With DFT (r2SCAN), we obtain for W2MoO9 (P4/mmm, no. 123) (at 2 gigapascals) a cell length a of 3.793 Å, a lattice parameter c of 11.38 Å, a theoretical density of 6.162 g/cc, an average distance from each atom to its closest neighbor of 1.895 Å, a min. W–1NN distance of 1.897 Å and a longest W bond length in the first coordination shell of 1.901 Å.
Calculations on a freestanding sheet of HfZrVSe6 (biaxial in-plane strain ε = +0.5%) with DFT-PBEsol (remark: doubtful) yield a work function Φ of 5.52 eV.
With DFT (r2SCAN), we obtain for V6PbO15 (Cm, no. 8) a total magnetic moment per atom of 0.09 Bohr magnetons per atom.
Calculations on RbZn2BO3H2 (R32, no. 155) with SevenNet-0 (machine-learned potential) (remark: doubtful: it relaxed to a cell whose proportions differ from the given one's by over 8%) yield a bulk modulus B_0 of 24 GPa.